First-principles data

CuAlBr4 [P-42c], Tm on Cu's site by r2SCAN+rVV10 with HSE06 band edges -> emission FWHM at 300 K for electron capture in charge state +1 0.61 eV
Al2Se3 [Cc], N on Se's site, site 4a at 0.36 0.41 0.12 by r2SCAN with HSE06 band edges (remark: further charges may be stable) -> emission FWHM at 300 K for electron capture in charge state 0 0.41 eV